r²SCAN ΔSCF on r²SCAN+rVV10 geometries predicts that an O atom (in C5MoO5; bonded to C; one of 2 alike) of the adsorbed product of the step Mo(CO)6 → Mo(CO)5* + CO* on adsorbate-free Ta(110) (at a coverage of 0.81/nm²) (remark: its lab check passed, but had no case like this; the product may have lower forms; a charge-transfer final state, so the main line may lie higher) has an O 1s core-level binding energy (CLBE, Fermi-level reference, aligned to one measured peak) of 532.32 eV.
r²SCAN ΔSCF on r²SCAN+rVV10 geometries gives a surface O atom (bonded to Si, and to Mo of the adsorbate; 0.4 Å below the adsorbate-free surface's top heavy atom) beside the adsorbed product of the step O-Mo(NMe2)3* + H2O → O-Mo(NMe2)2(OH)* + HNMe2 (earlier: Mo(NMe2)4 binds at O-H and loses NMe2 as HNMe2) on OH-terminated α-cristobalite SiO₂(101) bearing 4.9 single Si–OH groups per square nanometer (at a coverage of 0.61/nm²) (remark: its lab check passed, but had no case like this; not fully relaxed in its magnetic state; the product may have lower forms) an O 1s BE (vs. E_vac of the adsorbate-free surface, one-point calibration to experiment) of 536.63 eV, an O 1s chemical shift referenced to the substrate's own O 1s line of -1.35 eV, an initial-state O 1s chemical shift referenced to the substrate signal of -0.43 eV and a final-state contribution to the O 1s core-level shift relative to the substrate peak of -0.92 eV.
r²SCAN ΔSCF on r²SCAN+rVV10 geometries predicts that a surface O atom (bonded to H and Zr; accepting an H bond from O; 0.4 Å above the adsorbate-free surface's top heavy atom) beside intact adsorbed 1,3-dimethylimidazol-2-ylidene on monoclinic ZrO₂(1̄11) hydroxylated to 4.5 bridged OH groups/nm² (at a coverage of 0.75/nm²) (remark: its lab check passed, but had no case like this; a bond of the surface opens) has an O 1s BE (vs. E_vac of the adsorbate-free surface, one-point calibration to experiment) of 535.37 eV, an O 1s chemical shift referenced to the substrate's own O 1s line of 0.71 eV, an initial-state O 1s chemical shift referenced to the substrate signal of -0.29 eV and a final-state contribution to the O 1s core-level shift relative to the substrate peak of 1.00 eV.
PBEsol ΔSCF on r²SCAN+rVV10 geometries predicts that an O atom (bonded to 2 Si of the surface) of adsorbed atomic O on amorphous Si₃N₄ surface bearing 4.3 F nm⁻² and 4.3 NH nm⁻² (at a coverage of 0.86/nm²) (remark: its lab check passed, but had no case like this; one small patch, and a learned potential made the glass; the surface is metastable, as it has a lower form; a bond of the surface opens) has an O 1s BE (vs. E_vac of the adsorbate-free surface, one-point calibration to experiment) of 537.29 eV.
r²SCAN ΔSCF on r²SCAN+rVV10 geometries gives an O atom (bonded to H and C; donating an H bond to O) of intact adsorbed hexafluoroacetylacetone (enol) on amorphous Al₂O₃ with 7.2 F atoms/nm² (at a coverage of 0.90/nm²) (remark: its lab check passed, but had no case like this; one small patch, and a learned potential made the glass; the surface is metastable, as it has a lower form) an O 1s BE (vs. E_vac of the adsorbate-free surface, one-point calibration to experiment) of 540.57 eV, an O 1s chemical shift referenced to the substrate's own O 1s line of 2.86 eV, an initial-state O 1s chemical shift referenced to the substrate signal of 2.51 eV and a final-state contribution to the O 1s core-level shift relative to the substrate peak of 0.35 eV.
HSE06 ΔSCF on r²SCAN+rVV10 geometries gives a surface O atom (bonded to 2 Ti, and to Al of the adsorbate; level with the adsorbate-free surface's top heavy atom) beside intact adsorbed AlMe2(OiPr) on bare anatase TiO2(101) (coverage 0.86 per nm²) (remark: its lab check passed, but had no case like this) an O 1s BE (vs. E_vac of the adsorbate-free surface, one-point calibration to experiment) of 536.09 eV and an O 1s chemical shift referenced to the substrate's own O 1s line of 0.44 eV.
HSE06 ΔSCF on r²SCAN+rVV10 geometries predicts that a surface O atom (bonded to H and Hf, and to Cu of the adsorbate; 0.1 Å above the adsorbate-free surface's top heavy atom) beside the adsorbed product of the step O-H* + Cu(hfac)(vtms) → O-Cu(vtms)* + Hhfac (vtms = vinyltrimethylsilane) on hydroxylated monoclinic HfO2(-111), with 2.3 terminal OH and 2.3 bridging OH per nm² (coverage 0.76 per nm²) (remark: its lab check passed, but had no case like this; the product may have lower forms) has an O 1s BE (vs. E_vac of the adsorbate-free surface, one-point calibration to experiment) of 536.51 eV and an O 1s chemical shift referenced to the substrate's own O 1s line of 1.32 eV.
HSE06 ΔSCF on r²SCAN+rVV10 geometries predicts that an O atom (bonded to C, and to Ga of the surface) of intact adsorbed hexafluoroacetylacetone (enol) on bare GaAs(110) (coverage 0.74 per nm²) (remark: its lab check passed, but had no case like this) has an O 1s BE (vs. E_vac of the adsorbate-free surface, one-point calibration to experiment) of 536.07 eV.
PBEsol ΔSCF on r²SCAN+rVV10 geometries gives an O atom (in C3H7O; bonded to C, and to 3 Ti of the surface) of reacted iPrOH (split into C3H7O (on Ti) and H (on Ti)) on adsorbate-free Ti(0001) (at a coverage of 0.84/nm²) (remark: its lab check passed, but had no case like this; other products may be lower) an O 1s core-level binding energy (CLBE, Fermi-level reference, aligned to one measured peak) of 532.35 eV.
r²SCAN ΔSCF on r²SCAN+rVV10 geometries predicts that a surface O atom (bonded to 2 Ga; accepting an H bond from N, accepting an H bond from O; 1.7 Å below the adsorbate-free surface's top heavy atom) beside reacted HfCp(NMe2)3 (turned into C11H25HfN3 (with H2 from the slab, on O)) on hydroxylated β-Ga2O3(010), with 5.8 terminal OH and 5.8 bridging OH per nm² (coverage 0.73 per nm²) (remark: its lab check passed, but had no case like this; other products may be lower) has an O 1s BE (vs. E_vac of the adsorbate-free surface, one-point calibration to experiment) of 534.76 eV, an O 1s chemical shift referenced to the substrate's own O 1s line of -0.98 eV, an initial-state O 1s chemical shift referenced to the substrate signal of -0.91 eV and a final-state contribution to the O 1s core-level shift relative to the substrate peak of -0.07 eV.
r²SCAN ΔSCF on r²SCAN+rVV10 geometries gives a surface O atom (bonded to H and 3 La, and to Zr of the adsorbate; donating an H bond to N; 0.1 Å below the adsorbate-free surface's top heavy atom) beside the adsorbed product of the step O-H* + Zr(NMe2)4 → O-Zr(NMe2)3* + HNMe2 on hexagonal La₂O₃(0001) hydroxylated to 10.0 OH groups/nm² (at a coverage of 0.83/nm²) (remark: its lab check passed, but had no case like this; one of several forms of this termination; the surface is metastable, as it has a lower form; the product may have lower forms; a little less sure, as it converged slowly) an O 1s BE (vs. E_vac of the adsorbate-free surface, one-point calibration to experiment) of 534.15 eV.
r²SCAN ΔSCF on r²SCAN+rVV10 geometries gives an O atom (bonded to S) of intact adsorbed SOCl2 on Ir(111)-(2×2)-O (θ = 1/4, fcc sites) (at a coverage of 0.98/nm²) (remark: at best metastable, as a reacted form is lower) an O 1s core-level binding energy (CLBE, Fermi-level reference, aligned to one measured peak) of 530.78 eV.
RPBE ΔSCF on r²SCAN+rVV10 geometries predicts that an O atom (bonded to C, and to Ta of the surface) of intact adsorbed EtCOOH on bare cubic TaN(100), distorted (coverage 0.65 per nm²) (remark: its lab check passed, but had no case like this; the thin slab distorts; the surface is metastable, as it has a lower form; the slab is probably too thin, so it may be 0.4 eV off; at best metastable, as a reacted form is lower) has an O 1s core-level binding energy (CLBE, Fermi-level reference, aligned to one measured peak) of 531.77 eV.